Calculated properties

Within DFT-r2SCAN, a neutral Y interstitial in Al2CuYZn (space group No. 107) (supercell of 25 atoms) (remark: doubtful: the average over energy may be far from the value at the Fermi level itself, and can even change the other way) is found to have a density of states within about 0.4 eV of the Fermi energy of 0.348 states/eV per atom.
Al3Co2Cu2 (space group No. 107) was studied in MGGAC, where its density of states within about 0.4 eV of the Fermi energy equals 0.423 states/eV per atom, its near-EF spin polarization equals -26.13 % and its largest atomic spin magnetic moment equals 1.213 Bohr magnetons.
Substitutional Ta on the Pt site in CoO2Pt (space group No. 166) (1 out of 7) was studied in DFT-HSE06 (remark: doubtful: the average over energy may be far from the value at the Fermi level itself, and can even change the other way), where its density of states within about 0.4 eV of the Fermi energy equals 0.118 states/eV per atom.
A neutral Ir vacancy in HfZrIr4Zn2 (space group P4/mmm) (32-atom cell) was studied in DFT-HSE06, where its density of states within about 0.4 eV of the Fermi energy equals 0.196 states/eV per atom.
Within DFT-PBEsol, a neutral Pt-site vacancy in PtRh5 (space group No. 189) (supercell of 36 atoms) is found to have a density of states within about 0.4 eV of the Fermi energy of 1.670 states/eV per atom.
Substitutional Zn on the Al site in AlFe4Si3 (space group No. 123) (1 out of 4) was studied in MS-B86bl, where its density of states within about 0.4 eV of the Fermi energy equals 0.449 states/eV per atom.
Neutral antisite Ti on the Hf sublattice (site 2 of 3) in Hf3SSe7Ti (space group No. 156) (supercell of 36 atoms) was studied in rVV10 (remark: doubtful: the average over energy may be far from the value at the Fermi level itself, and can even change the other way), where its density of states within about 0.4 eV of the Fermi energy equals 0.245 states/eV per atom.
Substitutional Pd on the Nb site in L12 NbRu3 (1 out of 8) was studied in DFT-r2SCAN, where its density of states within about 0.4 eV of the Fermi energy equals 1.054 states/eV per atom.
Substitutional Ni on the Pd site in Al2CuPd (space group No. 225) (1 out of 8) was studied in DFT-r2SCAN, where its density of states within about 0.4 eV of the Fermi energy equals 0.197 states/eV per atom.
Within optB88-vdW, substitutional Mo on the Mn site in Heusler Co2GaMn (1 out of 8) is found to have a density of states within about 0.4 eV of the Fermi energy of 0.591 states/eV per atom, a near-EF spin polarization of 62.76 %, a total spin moment per cell of 31.25 Bohr magnetons and a largest atomic spin magnetic moment of 2.792 Bohr magnetons.
Within r2SCAN+rVV10, N7PTi5Zr3 (space group No. 5) (far configuration) is found to have a density of states within about 0.4 eV of the Fermi energy of 0.415 states/eV per atom.
Neutral interstitial C in Cr8Ru (space group No. 139) (supercell of 27 atoms) was studied in DFT-r2SCAN, where its density of states within about 0.4 eV of the Fermi energy equals 0.900 states/eV per atom.